Simulation summary

* F/a-Al2O3 at 7.2 F atoms nm⁻², surface F atom (bonded to 2 Al; 0.1 Å above the adsorbate-free surface's top heavy atom) beside intact adsorbed WF6, coverage = 0.90/nm2: r2SCAN+rVV10 (remark: one small patch, and a learned potential made the glass; the surface is metastable, as it has a lower form; a bond of the surface opens) d_min(F–Al) 1.77 angstrom, longest F–Al bond length 2.00 angstrom
* bare NiAl(110), F atom (bonded to 2 Al of the surface) of reacted hexafluorobutadiene (split into 2 × F (on Al) and C4F4 (on Al and Ni)), coverage 1.08 per nm²: r2SCAN+rVV10 (remark: other products may be lower) minimum F–Al bond distance to the substrate 1.87 angstrom, longest adsorbate–surface F–Al bond 1.93 angstrom, height above the topmost non-hydrogen atom of the adsorbate-free surface 1.4 angstrom